- gaseous CdI2, from the crystalline phase in P3m1 with Z$_{prim}$ = 10: rev-vdW-DF2 dipole moment 0.00 D